the gas-phase ligand exchange PtCl2(CO)2 + AlI3 → PtClI(CO)2 + AlClI2 was studied in transition-state theory with Eckart tunneling on ωB97M-V//ωB97X-D3(BJ) (remark: not checked against measurements; overstated, as the saddle lies below the reactants), where its log10 of the reaction probability per collision (100 °C, high-pressure limit) equals 0.0, its log10 of the reaction probability per collision (200 °C, high-pressure limit) equals 0.0, its log10 of the reaction probability per collision (300 °C, high-pressure limit) equals -0.5 and its log10 of the reaction probability per collision (400 °C, high-pressure limit) equals -1.2.
Within transition-state theory on rev-vdW-DF2//r2SCAN+rVV10, the reaction [C2H5O]* + MoCl5 → Cl* + [C2H5O]MoCl4 at a full inhibitor layer of ethanol (bound by EtOH → C2H5O* + ½ H2; 6.7 per nm²) on clean TiN (100) facet (1.78 nm² cell, gas at 10 Pa) (remark: not checked against measurements; each molecule is taken to wait as the bound ion; from a constrained structure, not a true saddle; with estimated vibrations) is found to have a log10 of the reaction probability per collision (400 °C) of -14.5.
The reaction N-H* + Mo(NtBu)2(NMe2)2 → N-Mo(NtBu)2(NMe2)* + HNMe2 (Mo(NtBu)2(NMe2)2 = bis(tert-butylimido)bis(dimethylamido)molybdenum) on AlN(0001) with 0.75 ML NH₂ + 0.25 ML NH₃ on the surface Al atoms (1.00 nm² cell, gas at 10 Pa) was studied in transition-state theory on rev-vdW-DF2//r2SCAN+rVV10 (remark: this method missed its lab check on sticking probabilities; a lower path may exist; the polar slab has an unscreened field), where its log10 of the reaction probability per collision (250 °C) equals -15.3.
Within transition-state theory with Eckart tunneling on ωB97M-V//ωB97X-D3(BJ), the gas-phase reaction Al(CH3)3 + SiF(OSiH3)3 → Al(CH3)2F + Si(CH3)(OSiH3)3 (second reactant: a molecular model of a fluoride; surface modeled: silica) (remark: not checked against measurements) is found to have a log10 of the reaction probability per collision (100 °C, high-pressure limit) of -13.0, a log10 of the reaction probability per collision (200 °C, high-pressure limit) of -11.7, a log10 of the reaction probability per collision (300 °C, high-pressure limit) of -10.7 and a log10 of the reaction probability per collision (400 °C, high-pressure limit) of -10.0.
the gas-phase reaction HfI4 + cyclo[OSiH2OSiH2OSiH2OSiH2] → Hf(OSiH2OSiH2OSiH2OSiH2I)I3 (second reactant: a molecular model of a siloxane ring of four Si; surface modeled: silica) was studied in transition-state theory with Eckart tunneling on ωB97M-V//ωB97X-D3(BJ) (remark: not checked against measurements; another of the model's groups binds in the highest saddle, which may lie too low), where its log10 of the reaction probability per collision (100 °C, high-pressure limit) equals -11.7, its log10 of the reaction probability per collision (200 °C, high-pressure limit) equals -10.6, its log10 of the reaction probability per collision (300 °C, high-pressure limit) equals -9.9 and its log10 of the reaction probability per collision (400 °C, high-pressure limit) equals -9.3.
Within transition-state theory on rev-vdW-DF2//r2SCAN+rVV10, the reaction [C5H7O2]* + Ru(chd)(CO)3 → [C5H7O2]Ru(chd)(CO)2* + CO (Ru(chd)(CO)3 = tricarbonyl(1,3-cyclohexadiene)ruthenium) at a full inhibitor layer of acetylacetone (enol) (bound by Hacac + NH2* → C5H7O2* + NH3; 3.4 per nm²) on amorphous Si3N4 with 4.3 NH2 and 4.3 NH per nm² (1.16 nm² cell, gas at 10 Pa) (remark: not checked against measurements; its edge-sharing tetrahedra may be unusually reactive; no saddle was found; one patch of a glass that a learned potential made; the products lie above the transition state; the slab has a lower form; with estimated vibrations) is found to have a log10 of the reaction probability per collision (250 °C) of -11.9.
The reaction MoOCl4 → MoOCl3* + Cl* on bare amorphous HfO₂ surface (1.19 nm² cell, gas at 10 Pa) was studied in transition-state theory on HSE06-D3(BJ)//r2SCAN+rVV10 (remark: r2SCAN+rVV10 missed its lab check on sticking probabilities; an upper limit; no saddle was found; one patch of a glass that a learned potential made), where its log10 of the reaction probability per collision (250 °C) equals 0.0.
Within transition-state theory with Eckart tunneling on ωB97M-V//ωB97X-D3(BJ), the gas-phase ligand-exchange reaction InF₃ + BH₃ → InHF₂ + BH₂F (remark: not checked against measurements; in ωB97M-V at 300 °C it's limited by collisions, so only an upper bound; overstated, as the saddle lies below the reactants) is found to have a log10 of the reaction probability per collision (100 °C, high-pressure limit) of 0.0, a log10 of the reaction probability per collision (200 °C, high-pressure limit) of 0.0, a log10 of the reaction probability per collision (300 °C, high-pressure limit) of 0.0 and a log10 of the reaction probability per collision (400 °C, high-pressure limit) of 0.0.
the gas-phase formation of BCl₂OCHO and HCl from BCl₃ and HCOOH by protonolysis was studied in transition-state theory with Eckart tunneling on ωB97M-V//ωB97X-D3(BJ) (remark: this method missed its lab check on rates; overstated, as the saddle lies below the reactants), where its log10 of the reaction probability per collision (100 °C, high-pressure limit) equals -4.4, its log10 of the reaction probability per collision (200 °C, high-pressure limit) equals -4.5, its log10 of the reaction probability per collision (300 °C, high-pressure limit) equals -4.6 and its log10 of the reaction probability per collision (400 °C, high-pressure limit) equals -4.6.
the gas-phase reaction HfCpCl3 + Si(CH3)(OSiH3)3 → Hf(CH3)Cl3 + Si(OSiH3)3(cyclo[CHCHCHCHCH]) (second reactant: a molecular model of a methyl; surface modeled: a low-k organosilicate) was studied in transition-state theory with Eckart tunneling on ωB97M-V//ωB97X-D3(BJ) (remark: not checked against measurements; another of the model's groups binds in the highest saddle, which may lie too low; part of the path wasn't followed, so the barrier may be higher), where its log10 of the reaction probability per collision (100 °C, high-pressure limit) equals -40.6, its log10 of the reaction probability per collision (200 °C, high-pressure limit) equals -33.8, its log10 of the reaction probability per collision (300 °C, high-pressure limit) equals -29.3 and its log10 of the reaction probability per collision (400 °C, high-pressure limit) equals -26.1.
Within transition-state theory with Eckart tunneling on ωB97M-V//ωB97X-D3(BJ), the gas-phase reaction Hf(CH3)2Cp2 + B(OH)(OSiH3)2 → Hf(OB(OSiH3)2)(CH3)Cp2 + CH4 (second reactant: a molecular model of boron's hydroxyl; surface modeled: silica) (remark: not checked against measurements) is found to have a log10 of the reaction probability per collision (100 °C, high-pressure limit) of -11.2, a log10 of the reaction probability per collision (200 °C, high-pressure limit) of -10.6, a log10 of the reaction probability per collision (300 °C, high-pressure limit) of -10.1 and a log10 of the reaction probability per collision (400 °C, high-pressure limit) of -9.8.
Within transition-state theory with Eckart tunneling on ωB97M-V//ωB97X-D3(BJ), the gas-phase oxidative addition RhCp(CO) + CH3OH → RhH(CH3O)Cp(CO) (remark: this method missed its lab check on rates; may be far slower at low pressure) is found to have a log10 of the reaction probability per collision (100 °C, high-pressure limit) of -7.5, a log10 of the reaction probability per collision (200 °C, high-pressure limit) of -7.1, a log10 of the reaction probability per collision (300 °C, high-pressure limit) of -6.9 and a log10 of the reaction probability per collision (400 °C, high-pressure limit) of -6.7.